Computed values

| Crystal | Symmetry | System | Method | Result |
|---|---|---|---|---|
| ZnMg5O6 | P31m, #157 | +2.25% shear strain between [11-20] and [0001] | HSE06@PBE | calculated VBM–CBM gap 4.55 eV |
| ReTe2 (rhenium ditelluride) | P63/mmc, #194 | - | DFT-LDA | density of states at the Fermi level 0.915 states/eV per atom; ΔE (vs. R3m phase) -0.74 meV atom⁻¹ |
| MgI2 (magnesium iodide) | R-3m, #166 | -2.4% biaxial strain in the (0001) plane, other dimensions held | PBE+D4 | total energy per atom referenced to zero strain 8.255 meV atom⁻¹; direction-averaged in-plane stress σ_ip (positive for tension) -1.718 GPa |
| Nb3TiN4 | P-6m2 | -2% biaxial strain in the (0001) plane | DFT (PBE) | calculated VBM–CBM gap 0.00 eV |
| Co3NiCu3Ag | P-6m2 | - | PET-OMat-S (machine-learned potential) | volume per atom 12.1 Å³ per atom |
| Fe4NbY | F-43m, #216 | - | PET-OMat-S (machine-learned potential) | speed of sound (longitudinal, polycrystalline) 4.849 km s⁻¹; shear sound speed (polycrystalline) 2.515 km s⁻¹; elastic-constant Debye temperature T_D 343.8 K |
| Nb2PbSrO6 | P4/mmm, #123 | - | PET-MAD-S 1.6 (machine-learned potential) | volume per atom 13.3 Å³ per atom |
| MoSeTe | P-6m2, #187 | -4.5% biaxial strain in the (0001) plane | HSE06@PBE | calculated lowest direct bandgap 1.213 eV |